First-principles data

Formula, Symmetry, Case, Theory, Lowest optical phonon at the zone centre (negative if imaginary) [cm⁻¹]
TaS₂ (tantalum disulphide), -, "two-dimensional crystal, -2.4% biaxial strain in its plane", PET-OMAD-S (machine-learned potential), 239.2
SrCoOTe, Cmcm, -, DFT (PBEsol), 34.42
MoS2, -, "sheet, +1% uniaxial strain along a shortest lattice vector", PET-OMAD-S (machine-learned potential), 260.7
InGaNAs, I2₁2₁2₁, -, SevenNet-0 (machine-learned potential), 41.49
In2SeS, -, "sheet, +1.2% biaxial strain in its plane", DFT (PBE), 35.74
ordered TiSi₀.₅Ge₀.₅, Pmmm, -2.4% biaxial strain in the (100) plane, DFT (PBE), 111.6
InF3, Pm-3m, -2% biaxial strain in the (110) plane, MACE-MPA-0+D3(BJ) (machine-learned potential), 87.19
Ta₃Ni₄, R-3, -, PET-OMat-S (machine-learned potential), -41.89
PbSi₂N₄, P2₁/m, -, PET-OMAD-S (machine-learned potential), 27.94
NiCdInZn, P4mm, -, MACE-MPA-0 (machine-learned potential), 69.51
LuGaO3, P63/mmc, "-3.6% uniaxial strain along [1-100], other dimensions held", DFT (PBEsol), 72.30
tetragonal iron disilicide, -, -, PET-OMat-S (machine-learned potential), 214.3